Calculated properties

| Crystal | Case | Method | Remark | Result |
|---|---|---|---|---|
| SiH₂(GeH₃)–OH + H2O (aqueous Si–O cleavage, SiGe cluster model) | neat H₂O, associative path, 3 added explicit H₂O | DLPNO-CCSD(T)/CBS//B3LYP-D4 plus ωB97M-V/SMD solvation | this method missed its lab check; the change with temperature is unreliable | common logarithm of the transition-state theory (TST) rate per bond per second in pure water at 80 °C -4.4; common logarithm of the transition-state theory (TST) rate per bond per second in pure water at 160 °C -2.8 |
| reaction of SiH(OH)₂-SiH₃ with H₂O₂/NH₃ in water (Si-Si bond oxidation, silicon cluster model) | 3 extra waters included explicitly, relative to the preassociated etchant at 1 M, multistep oxidation path | DLPNO-CCSD(T)/CBS//B3LYP-D4 plus ωB97M-V/SMD solvation | this method missed its lab check; the change with temperature is unreliable | log10 of the per-bond transition state theory rate in s⁻¹ at 80 °C with 1 M preformed etchant complex 4.0 |
| H₃PO₄-mediated Hf–O bond scission in the HfO₂ model cluster Hf(OH)₃-OHf(OH)₃ in water | explicit solvation by 4 further H2O, 1 mol dm⁻³ etchant, mechanism in which the metal first coordinates the new ligand | r2SCAN-D4/SMD//B3LYP-D4 | this method missed its lab check; the change with temperature is unreliable; the metal has fewer neighbors than in many solids, so may react far more easily than its film; the metal may hold too few waters; ωB97M-V's barriers on metals are below measured ones; forms with a further bridge, which can be much lower, were left out | base-10 logarithm of the per-bond Eyring rate in s⁻¹ at 80 °C and an etchant concentration of 1 mol L⁻¹ 5.8; base-10 logarithm of the per-bond Eyring rate in s⁻¹ at 160 °C and an etchant concentration of 1 mol L⁻¹ 7.3 |
| Si(OH)₃–CH₃ + H₃O⁺(aq) (Si–C acid hydrolysis, low-k OSG cluster model) | 2 more waters included explicitly, 1 mol dm⁻³ etchant, proceeds dissociatively | PBE0-D3(BJ)/SMD//B3LYP-D4 | this method missed its lab check; the change with temperature is unreliable; probably too high, as the hydronium must stay beside the bond | base-10 logarithm of the per-bond Eyring rate in s⁻¹ at 80 °C and an etchant concentration of 1 mol L⁻¹ -11.7; base-10 logarithm of the per-bond Eyring rate in s⁻¹ at 160 °C and an etchant concentration of 1 mol L⁻¹ -8.6 |
| Ge–Si bond-breaking reaction in the etching of SiGe by aqueous HF₂⁻ with NH₄⁺, modeled by the GeH(SiH₃)₂-SiH₃ cluster | reactants plus 3 explicit H2O, preformed etchant complex conc. 1 M, direct non-adduct route | r2SCAN-D4/SMD//B3LYP-D4 | this method missed its lab check; the change with temperature is unreliable; ωB97M-V's barriers for Ge and SiGe are far above those from measured etch rates | log10 of the per-bond transition state theory rate in s⁻¹ at 80 °C with 1 M preformed etchant complex -14.1 |
| Si-Si bond cleavage in SiH(SiH₃)F-SiH₃ (a cluster model of silicon) by OH⁻ in aqueous solution | 3 additional explicit water molecules, 1 M etchant, associative mechanism | r2SCAN-D4/SMD//B3LYP-D4 | this method missed its lab check; the change with temperature is unreliable | base-10 logarithm of the per-bond Eyring rate in s⁻¹ at 80 °C and an etchant concentration of 1 mol L⁻¹ 7.4 |
| cleavage of the Ge–Ge bond in GeH₂(GeH₃)-GeH₃ (Ge cluster model) by F⁻ in aqueous solution | 6 more waters included explicitly, 1 mol dm⁻³ etchant, proceeds directly with no adduct | ωB97M-V/C-PCM//B3LYP-D4 | this method missed its lab check; the change with temperature is unreliable; ωB97M-V's barriers for Ge and SiGe are far above those from measured etch rates | base-10 logarithm of the per-bond Eyring rate in s⁻¹ at 80 °C and an etchant concentration of 1 mol L⁻¹ -9.7 |
| rupture of the Si–N bond of Si(NH₂)(OH)₂-NH₂ (a molecular model of silicon nitride) by the HF₂⁻ anion together with the NH₄⁺ cation in water | associative mechanism, 3 additional explicit waters, preformed etchant complex at 1 mol/L | PBE0-D3(BJ)/SMD//B3LYP-D4 | this method missed its lab check; the change with temperature is unreliable; ωB97M-V's Si-N barriers are far below those from measured etch rates | log10 of the per-bond transition state theory rate in s⁻¹ at 80 °C with 1 M preformed etchant complex 8.2 |